DFT results

| Formula | System | Method | Remark | Initial-state In 1s binding-energy shift (relative to its element's mean in the defect-free film) [eV] | Initial-state In 1s binding-energy shift (relative to the same atom without the defect) [eV] |
|---|---|---|---|---|---|
| amorphous oxide of In and Ga in the atomic ratio 1:1 | In atom (bonded to 6 O; 2.91 Å from the defect) at interstitial H (charge +1; as a hydroxyl; nearest metals Ga at 2.4 Å, Ga at 2.4 Å, In at 2.8 Å, In at 2.9 Å and Ga at 3.0 Å) | r2SCAN | not checked against measurements; a learned potential made the glass; includes a lasting rearrangement of the glass; without the cell's charged background, about 0.2 eV higher per unit of positive charge; with the core hole its sign may differ | -0.20 | 0.07 |
| amorphous oxide of In and Zn in the atomic ratio 2:1 | In atom (bonded to 5 O; to 6 O without the defect; 2.46 Å from the defect) at an O vacancy holding one H (charge +1; as H on metal; the missing O was bonded to 3 In and 1 Zn; nearest metals In at 2.1 Å, In at 2.2 Å, In at 2.5 Å, Zn at 2.7 Å and In at 3.6 Å) | r2SCAN | not checked against measurements; a learned potential made the glass; includes a lasting rearrangement of the glass; without the cell's charged background, about 0.2 eV higher per unit of positive charge; with the core hole its sign may differ | 0.46 | 0.42 |
| a-In–Ga–Zn–O with cation ratio In:Ga:Zn = 2:3:1 | In atom (bonded to 6 O; 2.60 Å from the defect) at interstitial H (charge +1; as a hydroxyl; nearest metals In at 2.5 Å, In at 2.6 Å, In at 2.8 Å, In at 2.9 Å and Ga at 3.1 Å) | r2SCAN | not checked against measurements; a learned potential made the glass; without the cell's charged background, about 0.2 eV higher per unit of positive charge; with the core hole its sign may differ | 0.12 | 0.32 |
| amorphous oxide of In and Ga in the atomic ratio 2:1 | In atom (bonded to 6 O; 3.98 Å from the defect) at an O vacancy with one H 4.4 Å away (charge +1; as H on metal; the missing O was bonded to 1 In and 2 Ga; the metals nearest to the vacant site are Ga at 2.1 Å, Ga at 2.5 Å, In at 2.7 Å, In at 3.1 Å and Ga at 3.2 Å) | r2SCAN | not checked against measurements; a learned potential made the glass; without the cell's charged background, about 0.2 eV higher per unit of positive charge; with the core hole its sign may differ | -0.01 | 0.04 |
| a-In–Ga–Zn–O with cation ratio In:Ga:Zn = 10:1:1 | In atom (bonded to 5 O; 2.89 Å from the defect) at interstitial H (charge -1; as H on metal; nearest metals Ga at 1.6 Å, In at 2.9 Å, In at 3.1 Å, Zn at 3.2 Å and In at 3.3 Å) | r2SCAN | not checked against measurements; a learned potential made the glass; the structure isn't a minimum in HSE06; usually not the lowest form at this charge; without the cell's charged background, about 0.2 eV higher per unit of positive charge; with the core hole its sign may differ | 0.47 | 0.02 |
| amorphous oxide of In and Zn in the atomic ratio 5:1 | In atom (bonded to 5 O; 2.47 Å from the defect) at interstitial H (charge +1; as a hydroxyl; nearest metals In at 2.5 Å, In at 2.6 Å, In at 2.7 Å, In at 2.8 Å and In at 3.2 Å) | r2SCAN | not checked against measurements; a learned potential made the glass; without the cell's charged background, about 0.2 eV higher per unit of positive charge; with the core hole its sign may differ | 0.11 | 0.21 |
| amorphous oxide of In and Zn in the atomic ratio 1:2 | In atom (bonded to 4 O; to 5 O without the defect; 3.53 Å from the defect) at interstitial H (charge +1; as a hydroxyl; nearest metals Zn at 2.3 Å, In at 2.5 Å, In at 2.6 Å, In at 2.8 Å and In at 2.9 Å) | r2SCAN | not checked against measurements; a learned potential made the glass; without the cell's charged background, about 0.2 eV higher per unit of positive charge; with the core hole its sign may differ | 0.22 | 0.08 |
| a-In–Ga–Zn–O with cation ratio In:Ga:Zn = 4:1:1 | In atom (with a share of the trapped electrons; neighbours O at 2.12 and 2.16 Å; H at 1.82 Å; nearest metal In at 2.86 Å; 1.44 Å from the defect) at an O vacancy holding one H (charge -1; as H on metal; the missing O was bonded to 3 In; nearest metals In at 1.4 Å, In at 2.2 Å, In at 2.6 Å, In at 3.6 Å and Ga at 3.8 Å) | r2SCAN | not checked against measurements; a learned potential made the glass; metals trap two of the electrons, and in HSE06 such forms are almost never as stable as charge +1; includes a lasting rearrangement of the glass; without the cell's charged background, about 0.2 eV higher per unit of positive charge; with the core hole its sign may differ | 0.75 | 0.85 |
| a-In–Ga–Zn–O with cation ratio In:Ga:Zn = 1:3:6 | In atom (bonded to 5 O; 3.08 Å from the defect) at interstitial H (charge -1; as H on metal; nearest metals Zn at 1.7 Å, Ga at 1.9 Å, Ga at 2.8 Å, In at 2.8 Å and Zn at 2.9 Å) | r2SCAN | not checked against measurements; a learned potential made the glass; usually not the lowest form at this charge; without the cell's charged background, about 0.2 eV higher per unit of positive charge; with the core hole its sign may differ | 0.05 | 0.02 |
| amorphous oxide of In and Zn in the atomic ratio 1:1 | In atom (bonded to 6 O; 3.81 Å from the defect) at an O vacancy with one H 4.2 Å away (charge +1; as H on metal; the missing O was bonded to 3 In and 1 Zn; the metals nearest to the vacant site are In at 2.0 Å, In at 2.3 Å, In at 2.5 Å, Zn at 2.6 Å and Zn at 2.6 Å) | r2SCAN | not checked against measurements; a learned potential made the glass; without the cell's charged background, about 0.2 eV higher per unit of positive charge; with the core hole its sign may differ | -0.64 | -0.01 |
| a-In–Ga–Zn–O with cation ratio In:Ga:Zn = 1:2:1 | In atom (bonded to 5 O; 3.58 Å from the defect) at an O vacancy (charge 0; the missing O was bonded to 1 In and 2 Ga; nearest metals Ga at 1.5 Å, Ga at 1.6 Å, In at 2.3 Å, Zn at 2.9 Å and Zn at 2.9 Å) | r2SCAN | not checked against measurements; a learned potential made the glass; with the core hole its sign may differ | -0.12 | -0.08 |
| a-In–Ga–Zn–O with cation ratio In:Ga:Zn = 3:2:1 | In atom (bonded to 5 O; to 6 O without the defect; 3.85 Å from the defect) at interstitial H (charge +1; as a hydroxyl; nearest metals Ga at 2.3 Å, Zn at 2.5 Å, Ga at 2.7 Å, In at 2.7 Å and Ga at 3.0 Å) | r2SCAN | not checked against measurements; a learned potential made the glass; without the cell's charged background, about 0.2 eV higher per unit of positive charge; with the core hole its sign may differ | 0.02 | 0.12 |
| amorphous oxide of In and Ga in the atomic ratio 3:1 | In atom (bonded to 5 O and 1 H; to 6 O without the defect; 2.12 Å from the defect) at an O vacancy holding one H (charge +1; as H on metal; the missing O was bonded to 4 In; nearest metals In at 2.2 Å, In at 2.3 Å, In at 2.3 Å, In at 2.4 Å and In at 3.6 Å) | r2SCAN | not checked against measurements; a learned potential made the glass; without the cell's charged background, about 0.2 eV higher per unit of positive charge; with the core hole its sign may differ | 0.66 | 0.27 |
| a-In–Ga–Zn–O with cation ratio In:Ga:Zn = 1:1:2 | In atom (bonded to 5 O; to 6 O without the defect; 2.06 Å from the defect) at an O vacancy (charge 0; the missing O was bonded to 1 In and 2 Zn; nearest metals Zn at 1.6 Å, Zn at 1.6 Å, In at 2.1 Å, Zn at 2.8 Å and In at 3.0 Å) | r2SCAN | not checked against measurements; a learned potential made the glass; with the core hole its sign may differ | 0.09 | 0.40 |
| a-In–Ga–Zn–O with cation ratio In:Ga:Zn = 1:4:1 | In atom (bonded to 5 O; to 6 O without the defect; 3.43 Å from the defect) at interstitial H (charge -1; as H on metal; nearest metals Zn at 1.7 Å, In at 1.8 Å, Ga at 2.8 Å, Ga at 2.9 Å and Ga at 3.4 Å) | r2SCAN | not checked against measurements; a learned potential made the glass; usually not the lowest form at this charge; without the cell's charged background, about 0.2 eV higher per unit of positive charge; with the core hole its sign may differ | 0.08 | 0.24 |
| amorphous In-Ga-Zn oxide (In:Ga:Zn = 1:1:4) | In atom (bonded to 6 O; 3.96 Å from the defect) at an O vacancy holding one H (charge -1; as H on metal; the missing O was bonded to 1 In and 2 Zn; nearest metals Zn at 1.6 Å, Zn at 1.8 Å, In at 1.8 Å, In at 2.8 Å and Zn at 2.8 Å) | r2SCAN | not checked against measurements; a learned potential made the glass; metals trap two of the electrons, and in HSE06 such forms are almost never as stable as charge +1; without the cell's charged background, about 0.2 eV higher per unit of positive charge; with the core hole its sign may differ | -0.01 | -0.07 |